Computed values

NbWGe2Si2 [C2/m] / PET-MAD-S 1.6 (machine-learned potential) / bulk elastic modulus 163 GPa
Ga4P3As [Amm2], neutral Ga-on-P antisite (site 1 of 2), 32-atom cell / DFT-PBE (remark: doubtful: the moment doesn't fit the electron count, so bands are partly filled on this k-mesh) / net spin magnetization integrated over the cell 0.569 Bohr magnetons / max. atomic spin moment ms 0.079 Bohr magnetons
Hg2In(100) slab [I4/mmm], 9.2 Å film / DFT-PBEsol / density of states within about 0.2 eV of the Fermi energy 0.352 states/eV per atom
TaNbC [P3m1] / PET-MAD-S 1.6 (machine-learned potential) / second-order elastic constant C44 68.18 GPa
wurtzite ZnO [P6_3mc], chlorine-on-oxygen substitution, 1 in 18 / DFT (LDA) / cell parameter a 3.220 Å / c-axis lattice parameter 5.234 Å / doped-site bond distance d_avg, averaged over the 4 nearest neighbours 2.354 Å / per-atom volume change ΔV/V0 3.729 %
Co2ZrSi2 [I4/mmm], (100) surface, 7.4 Å film / DFT-PBEsol / avg. NN distance rNN 2.319 Å / slab thickness d between the centres of the outermost atoms 5.840 Å / closest atom–atom distance 2.186 Å
CrMn3Te4 [P-3m1] / DFT (r2SCAN) (remark: not the ground state) / calculated E_gap 0.0 eV
orthorhombic FeB4(010) slab, 10.5 Å film / DFT (LDA) (remark: doubtful) / work function φ 6.0 eV
Li7Sn2 [Cmmm], neutral Li-on-Sn antisite (next to 13 Li and 1 Sn), 36-atom cell, Li-rich / PET-OMat-S (machine-learned potential) / formation energy -0.3 eV
CdHgSSe [R3m] / HSE03 / calculated minimum vertical band gap 0.562 eV
CdZn2O3(100) slab [C2], 15.3 Å film / DFT-PBE / avg. NN distance rNN 2.008 Å / slab thickness d between the centres of the outermost atoms 13.57 Å / closest atom–atom distance 1.884 Å
HfTiCo2Sb2 [R3m], Sc substituting for Ti, 25% Sc / DFT-PBEsol / cell parameter a 4.197 Å / c-axis lattice parameter 20.56 Å / doped-site bond distance d_avg, averaged over the 4 nearest neighbours 2.619 Å / per-atom volume change ΔV/V0 1.287 %
SiGe [R3m], (11-20) surface, 9.9 Å film, hydrogen-capped / DFT-PBE / distance between the slab's top and bottom atomic planes, not counting H 7.939 Å / minimum interatomic distance excluding H atoms 2.363 Å
WMoTe4 [Pmn21], sheet, 3 layers / PBE+D3(BJ) (remark: doubtful) / work function φ 4.4 eV
NaLiTaNbO6 [R3] / SevenNet-l3i5 (machine-learned potential) / second-order elastic constant C44 37.24 GPa / max. Γ phonon freq. (computed cell) 883.9 1/cm / Poisson's ratio (Voigt–Reuss–Hill average) 0.287 / polycrystalline longitudinal sound velocity 5.359 km s⁻¹ / transverse elastic wave velocity in the polycrystal 2.930 km s⁻¹ / Debye temperature (elastic) 427.2 K
ordered Ga0.75Al0.25Sb [Pmm2] / DFT (LDA) / calculated widest band gap in the vicinity of the Fermi level 0.358 eV / calculated energy separation between the highest filled and lowest empty states 0.358 eV